Crystal, Theory, Stable defect charge q (EF = midgap) [e]
adatom of O on free-standing monolayer WSe2 (2H) under 2% biaxial compression, rev-vdW-DF2, 0.00